DFT results

VSiF6 (space group R-3)
functional: r2SCAN+U
u_rms of V along c at 298 K: 0.078 Å
V RMS displacement ⊥ c at 298 K: 0.082 Å
u_rms of Si along c at 298 K: 0.075 Å
Si RMS displacement ⊥ c at 298 K: 0.079 Å
u_rms of F along c at 298 K: 0.108 Å
F RMS displacement ⊥ c at 298 K: 0.106 Å

Be3Mn4Ge3O12S (space group P-43n)
functional: r2SCAN+U
rms atomic displacement of beryllium per Cartesian direction at 298 K: 0.082 Å
rms atomic displacement of manganese per Cartesian direction at 298 K: 0.088 Å
rms atomic displacement of germanium per Cartesian direction at 298 K: 0.071 Å
rms atomic displacement of oxygen per Cartesian direction at 298 K: 0.091 Å
rms atomic displacement of sulfur per Cartesian direction at 298 K: 0.092 Å